{"compound": "non-crystalline WO₃", "system": "reaction W-O + NH3 → W-NH2 + H-O of one molecule with one W-O bond, at one 1.7 Å bond picked as typical, with the attacked W bonded to 5 O, and the leaving O to 1 W, with the molecule beside it, before it reacts", "method": "r2SCAN+rVV10", "remark": "a learned potential made the glass; its cells are open ones, with large voids", "Bader atomic charge Q of the attacked tungsten centre [e]": 3.03, "Bader charge on the leaving O atom [e]": -0.81, "net Bader charge on the reacting molecule's N [e]": -1.24, "Bader charge of the transferred hydrogen [e]": 0.46}
{"compound": "Ge(111), with one H on each top Ge atom", "system": "etch step (*Ge)GeI3 → *GeI + GeI2(g) (GeI2 leaving; once the site has reacted with 2 HI), 1.25 nm² cell", "method": "HSE06-D3(BJ)//r2SCAN+rVV10", "remark": "r2SCAN+rVV10 missed its lab check on desorption", "E_rxn to the isolated products [eV]": 1.09, "energy of the desorbed gaseous product relative to its adsorbed state [eV]": 0.87}
{"compound": "hydroxylated α-Al₂O₃(0001) termination with 15.3 μ-OH/nm²", "system": "W atom (in F4W; bonded to 4 F, and to 3 O of the surface) of the adsorbed product of the step O-H* + O-WF5* → (O)2WF4* + HF (earlier: WF6 binds at O-H and loses F as HF), adsorption density 0.73 nm⁻²", "method": "r2SCAN ΔSCF on r2SCAN+rVV10 geometries", "remark": "not checked against measurements; the product may have lower forms; less sure, as electrons probably drifted into a level that the hole pulls down; less sure for a transition metal in a compound", "XPS chemical shift of W 4f7/2 vs. W bonded to 6 F in WF₆(g) [eV]": -5.18, "W 4f7/2 final-state shift (screening part only) vs. W bonded to 6 F in WF₆(g) [eV]": -1.95}
{"compound": "hydroxylated α-cristobalite SiO₂(101) (single silanols, 4.9 OH/nm²)", "system": "C atom (in C4H11N2Sb; bonded to 2 H and N) of the adsorbed product of the step O-Sb(NMe2)2* + H → O-Sb(NMe2)(NMeCH2)* + H2 (earlier: Sb(NMe2)3 binds at O-H and loses NMe2 as HNMe2), adsorption density 0.61 nm⁻²", "method": "r2SCAN ΔSCF on r2SCAN+rVV10 geometries", "remark": "its lab check passed, but had no case like this; the product may have lower forms; less sure, as electrons probably drifted into a level that the hole pulls down; about the mean of a spin-split line", "C 1s BE (vs. E_vac of the adsorbate-free surface, one-point calibration to experiment) [eV]": 290.19}
{"compound": "InGaZnO₄", "space_group": "P2/m", "system": "W_In-V_In associate, Ga and Zn ordered in rows, charge -1, spin 1/2, on the In site with 6 O at a mean 2.19 Å and the In site with 6 O at a mean 2.19 Å, about C1 symmetry, nucleus: In with 6 O at 2.15 to 2.25 Å, 3.35 Å from the atom with the most spin", "method": "r2SCAN on HSE06 geometries", "remark": "sensitive to the k-mesh", "quadrupolar coupling constant CQ of ¹¹⁵In [MHz]": 145, "∫(ρ↑ − ρ↓) dV over the atom's Voronoi cell [electrons]": 0.018}
{"compound": "adsorbed CH₃ on Mo(110) with preadsorbed CO at 7.1 per nm²", "system": "surface cell area 1.12 nm²", "method": "optB88-vdW//rev-vdW-DF2", "remark": "the same calculation in rev-vdW-DF2 missed its lab check on clean surfaces", "energy of adsorption (negative = exothermic) [eV]": -2.43, "adsorption energy relative to that on the clean surface (positive = destabilized) [eV]": 0.15}
{"compound": "monoclinic ZrO₂", "space_group": "P2₁/c", "system": "Sc_Zr-Hᵢ associate, most favourable atomic arrangement for each defect charge", "method": "DFT (r2SCAN)", "remark": "the pair may not be bound; not checked against measurements", "lowest principal value of the elastic dipole tensor for q = -2, EF = E_VBM (positive = expansive) [eV]": -2.1, "intermediate principal value of the elastic dipole tensor (positive = expansive) for charge state -2, Fermi level at the VBM [eV]": 2.4, "most positive principal value of the elastic dipole tensor for charge state -2, Fermi level pinned at the VBM (positive for an expansive defect) [eV]": 12.3}
{"compound": "Sc-doped stepped Ru(101̄5) (one dopant atom on the Ru site 2.3 Å below the surface)", "method": "rev-vdW-DF2", "remark": "this method missed its lab check on pure metals", "substitutional formation energy E_form (Sc supplied by solid scandium, Ru removed to solid ruthenium) [eV]": -0.76, "ΔE_seg (this site minus the equivalent site at 3.9 Å depth) [eV]": -0.21}
{"compound": "amorphous In-Ga-Zn oxide (In:Ga:Zn = 2:1:1)", "system": "O atom (bonded to 2 In, 1 Ga and 1 Zn at 1.95 to 2.30 Å) (the lower in coupling of 2 such), defect-free, quenched sample 8", "method": "DFT (r2SCAN)", "remark": "such values missed their lab check; a learned potential made the glass; the sign means little, as η is near 1", "nuclear quadrupole coupling constant C_Q of ¹⁷O [MHz]": -1.98, "EFG asymmetry parameter η": 0.91}
{"compound": "aqueous cleavage of the Si-Si bond of SiF3-SiH2BH3⁻ (a cluster model of boron-doped silicon) by F⁻", "system": "1 M etchant, 3 more waters treated explicitly, associative channel, distinct from the lowest-lying path found", "method": "ωB97M-V/SMD//B3LYP-D4", "remark": "this method missed its lab check; rough, as a constrained structure stands in for a saddle; continuum solvation is poor at so high a charge", "Δ‡G at 25 °C (greatest increase from the reactants or any preceding local minimum) [kJ mol⁻¹]": 145.5}
{"compound": "interstitial H in non-crystalline In-Hf oxide of metal ratio In:Hf = 5:1", "system": "mean over sites, EF = E_CBM, vs. ½H₂", "method": "HSE06 (relaxed in HSE06)", "remark": "a learned potential made the glass; not checked against measurements; some of its traps are shallow in r2SCAN, and may ionise in a larger cell", "E_f (q = -1) [eV]": 0.60}
{"compound": "a-GaZnO (Ga:Zn = 1:2)", "system": "O atom (bonded to 1 Ga and 3 Zn; 3.09 Å from the defect) at an O vacancy (charge 0; the missing O was bonded to 2 Ga and 1 Zn; nearest metals Zn at 1.5 Å, Ga at 1.9 Å, Ga at 2.4 Å, Ga at 2.9 Å and Zn at 3.2 Å)", "method": "DFT (r2SCAN)", "remark": "such values missed their lab check; a learned potential made the glass; includes a lasting rearrangement of the glass", "nuclear quadrupole coupling constant C_Q of ¹⁷O [MHz]": -2.36, "EFG asymmetry parameter η": 0.51}